DFT results

r2SCAN meta-GGA run on Al1 Ga3 In6 P10 (space group Pm) finished: conduction-band effective mass = 0.12 mₑ
GGA-PBEsol run on ScAg3AsPO8 (space group Cm) finished: conduction-band effective mass = 0.49 mₑ
r2SCAN meta-GGA run on As1 Sb1 Sr3 (space group Pmmn) finished: conduction-band effective mass = 0.50 mₑ
r2SCAN meta-GGA run on Sr2VInAl2S8 (space group P-42m) (remark: doubtful) finished: conduction-band effective mass = 3.72 mₑ
r2SCAN meta-GGA run on Cl2 O9 Pb2 Ti4 (space group C2/m) finished: conduction-band effective mass = 3.87 mₑ
HSE06 hybrid DFT run on Mg2 N3 Ta1 (space group C2/c) finished: conduction-band effective mass = 0.57 mₑ
TASK run on Cd2 Mg1 S1 Se2 (space group Cmc2_1) finished: conduction-band effective mass = 0.24 mₑ
WC run on Al3 As2 Sb1 (space group P6_3mc) finished: conduction-band effective mass = 0.11 mₑ
DFT-LDA run on As3 Sb1 Se8 (space group Cm) finished: conduction-band effective mass = 0.29 mₑ
HSE06 hybrid DFT run on C4 Hf2 Si1 Zr1 (space group P3m1) finished: conduction-band effective mass = 0.68 mₑ
GGA-PBEsol run on Ba1 O1 S2 (space group Aea2) (remark: doubtful: two programs disagree under PBEsol) finished: conduction-band effective mass = 0.82 mₑ
r2SCAN meta-GGA run on Al1 B2 Ga5 In2 P10 (space group Cm) finished: conduction-band effective mass = 0.20 mₑ
r2SCAN meta-GGA run on Ba1 Ca1 Mo2 O8 (space group I-4) (remark: doubtful) finished: conduction-band effective mass = 2.43 mₑ
rev-vdW-DF2 run on AuN2Se (space group P-1) finished: conduction-band effective mass = 0.83 mₑ
SG4 run on InGeTe3 (space group P-31m), sheet, 2 layers finished: conduction-band effective mass = 0.08 mₑ
HISS run on Ca2 O12 Pd2 Se1 Te1 (space group C2) finished: conduction-band effective mass = 2.67 mₑ
rVV10 run on S1 Se1 W1 (space group Pnma), isolated sheet, 2 monolayers (remark: doubtful) finished: conduction-band effective mass = 0.63 mₑ
rev-vdW-DF2 run on Ge1 S2 Se2 Sn1 (space group P2_1/m) finished: conduction-band effective mass = 0.28 mₑ
MS1 run on Ag4TaNb3O12 (space group Im-3m) finished: conduction-band effective mass = 0.41 mₑ
HSE06+D3(BJ) run on SbNS (space group P21/c) (remark: doubtful) finished: conduction-band effective mass = 0.62 mₑ
MS-PBEl run on InGaAl4P2Sb4 (space group Cm) finished: conduction-band effective mass = 0.20 mₑ
r2SCAN meta-GGA run on O4 Sn3 Zn1 (space group Amm2), isolated sheet, 2 monolayers (remark: doubtful) finished: conduction-band effective mass = 0.73 mₑ
DFT-LDA run on ScInTe3 (space group Cmc21) finished: conduction-band effective mass = 0.44 mₑ
r2SCAN meta-GGA run on MgPbSe2 (space group R3m) finished: conduction-band effective mass = 0.38 mₑ
HSE06 hybrid DFT run on Cd3 Se4 Sn1 (space group I-42m) (remark: doubtful) finished: conduction-band effective mass = 0.75 mₑ
r2SCAN meta-GGA run on Ca1 Pb1 S4 Sn2 (space group Imma) (remark: doubtful: the gap is so narrow that the bands may be inverted) finished: conduction-band effective mass = 0.13 mₑ
GGA-PBEsol run on Ca1 Rb2 S2 Se2 Zn2 (space group Cm) finished: conduction-band effective mass = 0.24 mₑ
r2SCAN meta-GGA run on Hf1 Mg2 O10 Ti3 (space group Cm) (remark: doubtful) finished: conduction-band effective mass = 2.86 mₑ
N12-SX run on SrLaAsS (space group R3m) finished: conduction-band effective mass = 0.33 mₑ
GGA-PBEsol run on Ba2 Bi3 Li8 Sb1 (space group Pm) (remark: doubtful) finished: conduction-band effective mass = 0.37 mₑ
r2SCAN meta-GGA run on Al4 As1 In1 P1 Sb3 (space group Cm) (remark: doubtful) finished: conduction-band effective mass = 0.33 mₑ
r²SCAN+D3(BJ) run on Al4 Ga1 In1 Se3 Te3 (space group Cm) finished: conduction-band effective mass = 0.35 mₑ